Simulation summary

HSE06 hybrid DFT run on Ba8Sr2Ca (space group P-1), neutral Ba vacancy (next to 7 Ba and 1 Sr), 33-atom cell finished: density of states within about 0.4 eV of the Fermi level = 1.300 states/eV per atom
TASK run on WRu3Si2 (space group P4/mmm) finished: density of states within about 0.4 eV of the Fermi level = 0.354 states/eV per atom
GGA-PBEsol run on Ta2GaC MAX phase (space group P63/mmc), W substituting for Ta, 1 in 16 finished: density of states within about 0.4 eV of the Fermi level = 0.361 states/eV per atom
OFR2 run on Au3In (space group Pm-3m), neutral Au interstitial, 32-atom cell finished: density of states within about 0.4 eV of the Fermi level = 0.301 states/eV per atom
GGA-PBEsol run on BaSrMgHgN (space group Pmmm) finished: density of states within about 0.4 eV of the Fermi level = 0.608 states/eV per atom, highest zone-centre vibration of the computed cell = 560.7 cm⁻¹
BEEF-vdW run on VMnIr2 (space group P4/mmm) (remark: doubtful) finished: density of states within about 0.4 eV of the Fermi level = 0.882 states/eV per atom, spin polarisation near the Fermi level = -34.12 %, largest spin moment on one atom = 2.452 μB
DFT-LDA run on Nb13Au3 (space group Pmmm), neutral vacancy on the Au sublattice (V_Au) (site 1 of 2), 32 atoms/cell finished: density of states within about 0.4 eV of the Fermi level = 1.113 states/eV per atom
WC run on MgTiRh4Zn2 (space group P4/mmm), Ga substituting for Zn (site 1 of 2), 1 in 8 finished: density of states within about 0.4 eV of the Fermi level = 0.382 states/eV per atom
r2SCAN meta-GGA run on PtPd5As (space group P4/mmm) finished: density of states within about 0.4 eV of the Fermi level = 0.740 states/eV per atom
r2SCAN-L run on Co3IrAl4 (space group Im-3m) finished: density of states within about 0.4 eV of the Fermi level = 0.425 states/eV per atom
r2SCAN meta-GGA run on ZrTa2MoS8 (space group Pmm2), neutral antisite Mo on the Ta sublattice (Mo_Ta) (site 2 of 2), 24 atoms/cell finished: density of states within about 0.4 eV of the Fermi level = 0.266 states/eV per atom, spin polarisation near the Fermi level = 22.12 %, net spin moment of the cell = 2.016 μB, largest spin moment on one atom = 0.350 μB
AM05 run on YAgAl (space group P3m1) finished: density of states within about 0.4 eV of the Fermi level = 0.630 states/eV per atom
DFT-LDA run on α-tin (space group Fd-3m) finished: density of states within about 0.4 eV of the Fermi level = 0.057 states/eV per atom
r2SCAN meta-GGA run on CrCuAl2 (space group P4/mmm), neutral Cr vacancy, 32-atom cell finished: density of states within about 0.4 eV of the Fermi level = 0.412 states/eV per atom, spin polarisation near the Fermi level = 6.14 %, net spin moment of the cell = 16.41 μB, largest spin moment on one atom = 2.969 μB
WC run on Ti2NbZn (space group I4/mmm), neutral interstitial N atom (N_i), 36 atoms/cell finished: density of states within about 0.4 eV of the Fermi level = 0.990 states/eV per atom
vdW-DF-C09 run on Sc5Pd2Au (space group I4/mcm) finished: density of states within about 0.4 eV of the Fermi level = 1.184 states/eV per atom